r²SCAN+rVV10 run on Fe₂Ni intermetallic (I4/mmm), neutral missing iron atom, -0.5% biaxial strain in the (001) plane, 27-atom supercell finished: average DOS within approximately ±0.4 eV of the Fermi level = 0.612 states/eV per atom, spin polarisation near the Fermi level = -55.79 %, M_tot per cell = 51.26 μB, largest local spin magnetic moment μ_spin = 2.837 μB
PBE run on vanadium(IV) oxide(B), (100) surface plane, 17.2 Å thick film finished: workfunction = 4.60 eV; vs experimental value: VO2 (P21/c): work function = 4.81 eV
PBEsol run on hafnium tungsten oxide (HfWO₅) (Pmc2₁), neutral tungsten-on-hafnium antisite, 28-atom simulation cell (remark: doubtful: the moment doesn't fit the electron count, so bands are partly filled on this k-mesh) finished: M_tot per cell = 1.333 μB, largest local spin magnetic moment μ_spin = 0.292 μB
AM05 run on MoZrCN(112̄0) surface (P3m1), 9.0 Å thick film (remark: doubtful: it includes the strain energy of another functional's geometry) finished: surface energy σ = 2.81 J/m²
PBE run on HfN (P63/mmc) (remark: doubtful) finished: mean magnitude of the group velocity on the Fermi surface = 4.981 10⁵ m/s
r2SCAN run on MoNbCN(112̄0) surface (P3m1), 4.4 Å thick film (remark: doubtful: it includes the strain energy of another functional's geometry) finished: surface energy σ = 2.72 J/m²
PBE run on barium lanthanum gallium oxide (BaLaGaO₄) (I4mm), (100) surface plane, 4.0 Å thick film finished: surface energy σ = 0.65 J/m²
LDA run on ordered Sc₂Se₀.₅Te₂.₅ (Cm), 2D sheet, 1L finished: electron affinity = 5.24 eV
rev-vdW-DF2 run on ordered GeS₀.₅Se₀.₅ (Pmc2₁), 2D sheet, 3 ML finished: cleaving energy = 0.48 J/m²
HSE06 run on Ba₃S₂Se (P6̄m2), lanthanum at the barium position (next to 3 S and 3 Se), dopant: La, 16.7% (remark: doubtful: the moment doesn't fit the electron count, so bands are partly filled on this k-mesh) finished: calculated largest eigenvalue gap in the neighborhood of the Fermi level = 1.992 eV, calculated energy gap between occupied and unoccupied states = 0.000 eV, M_tot per cell = 0.625 μB, largest local spin magnetic moment μ_spin = 0.160 μB
PBEsol run on NiO (Fm-3m), (110) surface, 4.4 Å film (remark: not the ground state) finished: workfunction = 4.77 eV; vs experimental value: NiO (Fm-3m): work function = 6.3 eV (photoemission spectroscopy)
PBE+D3(BJ) run on cadmium mercury zinc sulfide (CdHgZnS₃) (Imm2), (010) surface plane, 4.0 Å thick film (remark: doubtful: it includes the strain energy of another functional's geometry) finished: surface energy σ = 0.54 J/m²
PBE+D3(BJ) run on WNbS₂Te₂ (P6̄m2), neutral missing tungsten atom, 24-atom simulation cell finished: average DOS within approximately ±0.4 eV of the Fermi level = 0.585 states/eV per atom
PBEsol run on PtCu₅ intermetallic (C2/m), (100) surface plane, 15.7 Å thick film finished: average DOS within approximately ±0.2 eV of the Fermi level = 0.357 states/eV per atom
RPBE run on ordered Hf₀.₂₅Zr₀.₇₅(112̄0) surface (P6̄m2), 9.5 Å thick film (remark: doubtful) finished: average DOS within approximately ±0.2 eV of the Fermi level = 0.911 states/eV per atom
PET-OMAD-S (machine-learned potential) run on Cd2HgSSe2 (Imm2) finished: lowest zone-center optical phonon frequency (negative if imaginary) = 27.12 cm-1